Q: What does r²SCAN give for Pb substituting for In in MgIn2Ga9 (P4/mmm) (1 in 8) (remark: doubtful: it relaxed to a cell whose proportions differ from the given one's by over 8%)?
A: The density of states within about 0.4 eV of the Fermi level is 0.394 states/eV per atom.

Q: What does r²SCAN+D3(BJ)+SOC give for a neutral Au-on-Ag antisite defect (site 1 of 2) in Au-Ag-Ga compound Au12Ag3Ga (P4/mmm, #123) (32-atom cell, from the pure elements) (remark: doubtful: it includes the strain energy of another functional's geometry)?
A: The formation energy is 0.2 eV.